DFT results

Formula	System	Functional	Remark	Energy of the transition state less that on the clean surface, both relative to the gas [eV]
RuO4* → RuO3* + O* on Ru(0001) precovered with 5.9 CO/nm²	simulation cell of 1.02 nm² in the surface plane	r2SCAN+rVV10//rev-vdW-DF2	the same calculation in rev-vdW-DF2 missed its lab check on clean surfaces' barriers; the clean surface's value is doubtful	0.61
reaction Mo(C6H6)2* → Mo(cyclo[CCHCHCHCHCH])(C6H6)* + H* on Mo(110) precovered with 9.1 NH per nm²	simulation cell of 1.75 nm² in the surface plane	rev-vdW-DF2	this method missed its lab check on clean surfaces' barriers; the barrier may be too high, as the path starts above the reactants' lowest state; the layer rearranges into a higher form than its reference, and a lower one may exist	0.92
the reaction O2* → 2 O* on Rh(111) precovered with 1.3 acac per nm²	1.57 nm² cell, acac: acetylacetonate	optB88-vdW//rev-vdW-DF2	the same calculation in rev-vdW-DF2 missed its lab check on clean surfaces' barriers; the clean surface's value is doubtful; the clean surface's cell may differ in width	-0.13